Q: What does BEEF-vdW give for a (0001)-oriented surface of D019 TiCo3 (8.2 Å slab) (remark: doubtful)?
A: The magnetic moment is 0.72 μB/atom.

Task: estimate the r2SCAN+SOC result for the (110) surface of Ta4Mo5 (space group I4/mmm) (13.6 Å film).
Answer: surface energy σ 2.85 J/m²

Task: estimate the mTASK result for a (001)-oriented surface of tetragonal lithium oxide (space group P4_2/mnm) (18.4 Å slab).
Answer: valence band maximum below the vacuum level 4.68 eV

Q: What does LAK give for Li2CaI4 (space group C2/m)?
A: The computed electronic band gap is 4.46 eV.